Q: What does r²SCAN give for a (001) slab of cadmium tin selenide CdSn4Se5 (I4/mmm) (14.7-Å-thick slab)?
A: The surface energy σ is 0.3 J/m2.

Task: estimate the HSE06 result for a (001) slab of zirconium cobalt germanide ZrCo4Ge6 (I-42m) (8.5-Å-thick slab) (remark: doubtful: it includes the strain energy of another functional's geometry).
Answer: surface energy σ 1.5 J/m2

Q: What does rMS-RPBEl give for the VW2GeSi5 (110) surface (I4mm) (9.0-Å-thick slab) (remark: doubtful: it includes the strain energy of another functional's geometry)?
A: The surface energy σ is 2.3 J/m2.

Q: What does HSE06 give for a (110) slab of Ag7Cu3 intermetallic (P4/mmm) (6.0-Å-thick slab) (remark: doubtful: it includes the strain energy of another functional's geometry)?
A: The surface energy σ is 0.9 J/m2.

Q: What does vdW-DF give for a (10-10) slab of ZrPdSn intermetallic (P63/mmc) (12.1-Å-thick slab) (remark: doubtful: it includes the strain energy of another functional's geometry)?
A: The surface energy σ is 1.1 J/m2.

Q: What does r²SCAN give for a (10-10) slab of Zr3RhPd2Al3 intermetallic (P-62m) (18.5-Å-thick slab)?
A: The surface energy σ is 2.0 J/m2.

Task: estimate the r²SCAN result for the hexagonal La2O3 (10-11) surface (11.8-Å-thick slab).
Answer: surface energy σ 1.3 J/m2

Task: estimate the r2SCAN+SOC result for the (11-20) surface of Th2N2Se (P-3m1) (4.0 Å film) (remark: doubtful: it includes the strain energy of another functional's geometry).
Answer: surface energy σ 1.1 J/m2

Task: estimate the HISS result for a (101) slab of La5In3 intermetallic (I4/mcm) (13.8-Å-thick slab) (remark: doubtful: it includes the strain energy of another functional's geometry).
Answer: surface energy σ 0.9 J/m2

Task: estimate the rev-vdW-DF2 result for a (110) slab of barium selenide Ba2Se3 (I41md) (12.8-Å-thick slab) (remark: doubtful: it includes the strain energy of another functional's geometry).
Answer: surface energy σ 0.5 J/m2

Q: What does vdW-DF2 give for a (001) slab of Y3Pt intermetallic (Pnma) (16.1-Å-thick slab) (remark: doubtful: it includes the strain energy of another functional's geometry)?
A: The surface energy σ is 1.0 J/m2.

Q: What does HISS+SOC give for the SrTeO4 (001) surface (P2/c) (10.6-Å-thick slab) (remark: doubtful: it includes the strain energy of another functional's geometry)?
A: The surface energy σ is 0.7 J/m2.

Task: estimate the mBEEF result for a (10-10) slab of Fe7GaAl4 intermetallic (P-3m1) (7.0-Å-thick slab) (remark: doubtful: it includes the strain energy of another functional's geometry).
Answer: surface energy σ 2.1 J/m2

Task: estimate the PBEsol+D3(BJ) result for a (11-20) slab of sodium cadmium phosphide NaCd4P3 (R-3m) (4.3-Å-thick slab) (remark: doubtful: it includes the strain energy of another functional's geometry).
Answer: surface energy σ 0.9 J/m2

Q: What does HSE06 give for a (010) slab of scandium indium gallium nitride Sc3InGaN5 (Imm2) (4.5-Å-thick slab)?
A: The surface energy σ is 1.0 J/m2.

Task: estimate the LDA result for a (101) slab of Ti2VIr3 intermetallic (P4/mmm) (11.0-Å-thick slab) (remark: doubtful: it includes the strain energy of another functional's geometry).
Answer: surface energy σ 2.9 J/m2

Task: estimate the SevenNet-0 (machine-learned potential) result for the (110) surface of Cs2HgF6 (Fm-3m) (12.8 Å film).
Answer: surface energy σ 0.1 J/m2

Q: What does HSE06 give for a (110) slab of Sr2MgBi2 intermetallic (Cmc21) (18.8-Å-thick slab)?
A: The surface energy σ is 0.7 J/m2.

Task: estimate the PBEsol result for the (101) surface of Ca5Pd4Ag (P4/mmm) (13.7 Å film).
Answer: surface energy σ 1.2 J/m2

Q: What does LDA give for the (0001) surface of MgNiO3 (R-3) (9.0 Å film) (remark: doubtful: it includes the strain energy of another functional's geometry)?
A: The surface energy σ is 1.0 J/m2.

Q: What does LDA give for the (100) surface of TiV5 (Cmmm) (4.3 Å film) (remark: doubtful: it includes the strain energy of another functional's geometry)?
A: The surface energy σ is 2.4 J/m2.

Q: What does LDA give for a (11-20) slab of Ag6Cu intermetallic (R-3) (7.5-Å-thick slab) (remark: doubtful: it includes the strain energy of another functional's geometry)?
A: The surface energy σ is 1.6 J/m2.

Q: What does SevenNet-l3i5 (machine-learned potential) give for a (110) slab of rhodium zinc germanide Rh2ZnGe (P4/mmm) (8.5-Å-thick slab)?
A: The surface energy σ is 0.9 J/m2.

Q: What does LDA give for a (100) slab of nickel gallium germanide Ni2GaGe2 (Pmmn) (8.0-Å-thick slab) (remark: doubtful: it includes the strain energy of another functional's geometry)?
A: The surface energy σ is 1.1 J/m2.

Q: What does PBEsol give for a (010) slab of cesium strontium zinc selenide Cs2SrZn2Se4 (C2/m) (8.5-Å-thick slab)?
A: The surface energy σ is 0.5 J/m2.

Task: estimate the HISS result for a (110) slab of WPt3Ni intermetallic (C2/c) (8.4-Å-thick slab) (remark: doubtful: it includes the strain energy of another functional's geometry).
Answer: surface energy σ 2.5 J/m2

Task: estimate the HSE06 result for a (010) slab of magnesium cadmium zinc selenide MgCdZnSe3 (Imm2) (6.2-Å-thick slab).
Answer: surface energy σ 0.4 J/m2

Q: What does PBEsol give for a (010) slab of SrPtIn intermetallic (Pnma) (4.5-Å-thick slab)?
A: The surface energy σ is 0.8 J/m2.

Task: estimate the vdW-DF3-opt1 result for a (100) slab of TiCu4 intermetallic (Pnma) (8.9-Å-thick slab) (remark: doubtful: it includes the strain energy of another functional's geometry).
Answer: surface energy σ 2.0 J/m2

Q: What does r²SCAN give for the (110) surface of Ti2Ru3Ni2Al3 (P4mm) (8.5 Å film)?
A: The surface energy σ is 2.2 J/m2.

Task: estimate the PET-OMat-S (machine-learned potential) result for a (110) slab of Ta2MoFe intermetallic (Fm-3m) (4.4-Å-thick slab).
Answer: surface energy σ 2.4 J/m2

Q: What does r²SCAN give for a (11-20) slab of RuPtAl4 intermetallic (R-3m) (4.1-Å-thick slab)?
A: The surface energy σ is 1.5 J/m2.